Computed values

We ran transition-state theory on r2SCAN+rVV10 on a single germanium atom on the (110) face of aluminum (remark: this method missed its lab check on barriers; the search for paths was incomplete; a saddle lies slightly off the traced path) and found that its rate constant k_hop(25 °C) per path, second easiest direction is 0.00060 s⁻¹, its rate constant k_hop(100 °C) per path, second easiest direction is 0.77 s⁻¹, its rate constant k_hop(250 °C) per path, second easiest direction is 2700 s⁻¹ and its rate constant k_hop(400 °C) per path, second easiest direction is 250000 s⁻¹.